3C-SiC (F-43m), P on Si's site next to a vacancy of Si, 3C polytype, charge -1, spin 1, about Cs symmetry, nucleus: Si with 4 C at 1.83 to 1.91 Å, 1.83 Å from the atom with the most spin, mean of 2 alike by HSE06 (remark: the isotropic part lacks core polarization) -> principal ²⁹Si hyperfine value (smallest in size) 10.9 MHz, principal ²⁹Si hyperfine value (middle in size) 11.7 MHz, principal ²⁹Si hyperfine value (largest in size) 12.4 MHz
elemental silicon, interstitial cobalt, charge 0, spin 1/2, about D3d symmetry, nucleus: Si with 4 Si at 2.36 Å, 5.9 Å from the atom with the most spin, mean of 12 alike by HSE06 (remark: not HSE06's ground state; the isotropic part lacks core polarization) -> principal ²⁹Si hyperfine value (smallest in size) 4.63 MHz, principal ²⁹Si hyperfine value (middle in size) 4.86 MHz, principal ²⁹Si hyperfine value (largest in size) 5.27 MHz